Computed values

crystal; symmetry; case; method; remark; result; observed
TlSe-type GaInTe2; I4/mcm; -; DFT (r2SCAN); -; "lattice constant a 8.539 Å; lattice constant c 6.785 Å; density 5.903 g/cm³; mean distance to the nearest neighbour 2.837 Å; shortest distance from In to its first shell of neighbours 3.393 Å; longest distance from In to its first shell of neighbours 3.599 Å"; -
SrCsH2F; P4/mmm; 0.5 GPa; DFT (r2SCAN); -; "lattice constant a 4.807 Å; lattice constant c 4.753 Å; density 3.651 g/cm³; mean distance to the nearest neighbour 2.588 Å; shortest distance from H to its first shell of neighbours 2.404 Å; longest distance from H to its first shell of neighbours 2.404 Å"; -
NiAs-type ScTe; -; biaxial ε∥ = -1%, (11-20) plane; DFT (r2SCAN); -; "lattice constant a 4.116 Å; lattice constant c 6.854 Å; density 5.641 g/cm³; mean distance to the nearest neighbour 2.932 Å; shortest distance from Sc to its first shell of neighbours 2.932 Å; longest distance from Sc to its first shell of neighbours 2.943 Å"; "unstrained ScTe (NiAs type, P63/mmc): a = 4.12, c = 6.748 Å (298 K); unstrained ScTe (hexagonal, P63/mmc): density 5.65 g/cm³ (298 K)"
SnNiPdZr; F-43m; -; DFT (r2SCAN); -; "lattice constant a 6.446 Å; density 9.303 g/cm³; mean distance to the nearest neighbour 2.791 Å"; -
GaIn4P4Sb; Imm2; 1.5 GPa; hybrid DFT (HSE06); -; "lattice constant a 4.162 Å; lattice constant b 4.164 Å; lattice constant c 29.61 Å; density 5.013 g/cm³; mean distance to the nearest neighbour 2.526 Å; shortest distance from Sb to its first shell of neighbours 2.735 Å"; -
Sc2Ag2S3Se; C2; biaxial ε∥ = +1%, (001) plane; DFT (r2SCAN); -; "lattice constant a 13.20 Å; lattice constant b 5.920 Å; lattice constant c 5.737 Å; density 3.977 g/cm³; mean distance to the nearest neighbour 2.492 Å; shortest distance from Se to its first shell of neighbours 2.569 Å"; -
As2Se3; R-3m; +3.6% biaxial strain in the (0001) plane; HSE06+D3; -; "lattice constant a 3.877 Å; lattice constant c 27.19 Å; density 5.444 g/cm³; mean distance to the nearest neighbour 2.671 Å; shortest distance from Se to its first shell of neighbours 2.636 Å; longest distance from Se to its first shell of neighbours 2.809 Å"; unstrained As2Se3 (amorphous): density 4.6 g/cm³
half-Heusler BiMgCu; F-43m; 3 GPa; DFT (r2SCAN); -; "lattice constant a 6.270 Å; density 7.997 g/cm³; mean distance to the nearest neighbour 2.715 Å; mean distance from the Mg site to its 4 nearest neighbours 2.715 Å"; BiMgCu (cubic fluorite-like, F-43m) at ambient pressure: a = 6.256 Å
TlPF4; C2; -; DFT (r2SCAN); doubtful: two programs disagree under PBEsol; lattice constant a 8.278 Å; -
2H-VTe2; -; -; r2SCAN+rVV10; -; "lattice constant a 3.640 Å; density 6.541 g/cm³; mean distance to the nearest neighbour 2.711 Å"; -
Cd2Mg2Cs4As3P; Fmm2; -; DFT (PBEsol); -; "lattice constant a 9.108 Å; lattice constant b 9.110 Å; lattice constant c 17.23 Å; density 4.928 g/cm³; mean distance to the nearest neighbour 2.989 Å"; -
AgScS2; C2; -; DFT (r2SCAN); -; "lattice constant a 6.456 Å; lattice constant b 3.789 Å; lattice constant c 6.536 Å; density 4.549 g/cm³; mean distance to the nearest neighbour 2.586 Å; β of the conventional cell 97.88 °"; -
ZnRa2TeO6; Fm-3m; -; DFT (r2SCAN); -; "lattice constant a 8.279 Å; density 8.673 g/cm³; mean distance to the nearest neighbour 2.173 Å"; -
SnAlAgS4; I-4; -; DFT (r2SCAN); -; "lattice constant a 5.787 Å; lattice constant c 10.11 Å; density 3.746 g/cm³; mean distance to the nearest neighbour 2.325 Å; shortest distance from Sn to its first shell of neighbours 2.415 Å; longest distance from Sn to its first shell of neighbours 2.415 Å"; -
Ti2HfN2; Immm; -; DFT (r2SCAN); -; "lattice constant a 3.117 Å; lattice constant b 4.108 Å; lattice constant c 9.606 Å; density 8.159 g/cm³; mean distance to the nearest neighbour 2.098 Å; shortest distance from Ti to its first shell of neighbours 2.067 Å"; -
CaGe4O9; C2; -; DFT (r2SCAN); -; "lattice constant a 7.209 Å; lattice constant b 11.12 Å; lattice constant c 4.715 Å; density 4.646 g/cm³; mean distance to the nearest neighbour 1.803 Å; β of the conventional cell 116.1 °"; CaGe4O9 (hexagonal): density 4.61 g/cm³
Mo2Nb2CN2; Imm2; -; DFT (r2SCAN); -; "lattice constant a 4.337 Å; lattice constant b 4.371 Å; lattice constant c 8.520 Å; density 8.590 g/cm³; mean distance to the nearest neighbour 2.141 Å"; -
tetragonal GeAs; -; -; DFT (r2SCAN); -; "lattice constant a 3.695 Å; lattice constant c 5.970 Å; density 6.011 g/cm³; mean distance to the nearest neighbour 2.492 Å"; a = 3.715, c = 5.832 Å (tetragonal high-pressure phase (distorted NaCl), quenched, X-ray precession photographs), density 6.1 g/cm³ (tetragonal high-pressure phase (distorted NaCl), quenched, X-ray density)
CsK3AuCl3; Pm-3m; +3% biaxial strain in the (111) plane; DFT (r2SCAN); -; "lattice constant a 6.682 Å; density 3.090 g/cm³; mean distance to the nearest neighbour 3.341 Å; shortest distance from Cl to its first shell of neighbours 3.341 Å; longest distance from Cl to its first shell of neighbours 3.341 Å; strain normal to the (111) plane -3.717 %"; -
Al3AsSb2; P3m1; 0.5 GPa; DFT (r2SCAN); -; "lattice constant a 4.243 Å; lattice constant c 10.41 Å; density 4.087 g/cm³; mean distance to the nearest neighbour 2.560 Å; shortest distance from Sb to its first shell of neighbours 2.627 Å; longest distance from Sb to its first shell of neighbours 2.663 Å"; -
PbRuTeO6; P312; +2% biaxial strain in the (0001) plane; hybrid DFT (HSE06); -; "lattice constant a 5.339 Å; lattice constant c 5.304 Å; density 6.746 g/cm³; mean distance to the nearest neighbour 2.024 Å; shortest distance from Te to its first shell of neighbours 1.946 Å; longest distance from Te to its first shell of neighbours 1.946 Å"; -
MnIn; P4/mmm; -; DFT (r2SCAN); -; "lattice constant a 3.019 Å; lattice constant c 4.074 Å; density 7.592 g/cm³; mean distance to the nearest neighbour 2.951 Å; mean distance from In to its 12 nearest neighbours 2.973 Å"; -
MgCd3S2Se2; R3m; -1% biaxial strain in the (0001) plane; hybrid DFT (HSE06); -; "lattice constant a 3.860 Å; lattice constant c 38.55 Å; density 5.845 g/cm³; mean distance to the nearest neighbour 2.724 Å; shortest distance from S to its first shell of neighbours 2.645 Å; longest distance from S to its first shell of neighbours 2.746 Å"; -
Pb2TeBr2; C2/m; -; r2SCAN+rVV10; -; "lattice constant a 7.796 Å; lattice constant b 4.502 Å; lattice constant c 10.25 Å; density 6.696 g/cm³; mean distance to the nearest neighbour 3.087 Å; mean distance from Br to its 3 nearest neighbours 3.050 Å"; -
Y3SeS2; P-3m1; -; DFT (r2SCAN); -; "lattice constant a 3.963 Å; lattice constant c 9.712 Å; density 5.152 g/cm³; mean distance to the nearest neighbour 2.774 Å"; -
BaHfBi2; R-3m; +1% biaxial strain in the (0001) plane; DFT (r2SCAN); -; "lattice constant a 4.501 Å; lattice constant c 23.68 Å; density 8.797 g/cm³; mean distance to the nearest neighbour 3.161 Å; shortest distance from Ba to its first shell of neighbours 3.511 Å; longest distance from Ba to its first shell of neighbours 3.511 Å"; -
Nb2SrBa3O9; P-3m1; +1% [11-20] uniaxial strain; DFT (r2SCAN); -; "lattice constant a 5.965 Å; lattice constant c 7.604 Å; density 5.843 g/cm³; mean distance to the nearest neighbour 2.172 Å; shortest distance from Sr to its first shell of neighbours 2.387 Å; longest distance from Sr to its first shell of neighbours 2.398 Å"; -
CuPtLa2; Amm2; biaxial ε∥ = -2.4%, (100) plane; DFT (r2SCAN); -; "lattice constant a 4.700 Å; lattice constant b 3.922 Å; lattice constant c 10.78 Å; density 8.964 g/cm³; mean distance to the nearest neighbour 2.952 Å; shortest distance from Cu to its first shell of neighbours 2.881 Å"; -
Sr2Bi2O7; Imma; +1% biaxial strain in the (010) plane; hybrid DFT (HSE06); -; "lattice constant a 7.852 Å; lattice constant b 10.69 Å; lattice constant c 7.950 Å; density 7.021 g/cm³; mean distance to the nearest neighbour 2.146 Å; shortest distance from Sr to its first shell of neighbours 2.419 Å"; -
CdLaSi; Cmcm; -; DFT (r2SCAN); -; "lattice constant a 4.445 Å; lattice constant b 7.706 Å; lattice constant c 8.799 Å; density 6.158 g/cm³; mean distance to the nearest neighbour 2.838 Å; mean distance from La to its 12 nearest neighbours 3.381 Å"; -
BiNiLa; F-43m; -; hybrid DFT (HSE06); -; "lattice constant a 6.687 Å; density 9.034 g/cm³; mean distance to the nearest neighbour 2.895 Å; shortest distance from Bi to its first shell of neighbours 2.895 Å; longest distance from Bi to its first shell of neighbours 2.895 Å"; -
ZrYBa2O6; C2/m; biaxial ε∥ = +1.2%, (001) plane; DFT (r2SCAN); -; "lattice constant a 10.64 Å; lattice constant b 6.142 Å; lattice constant c 6.092 Å; density 5.675 g/cm³; mean distance to the nearest neighbour 2.244 Å; shortest distance from Zr to its first shell of neighbours 2.103 Å"; -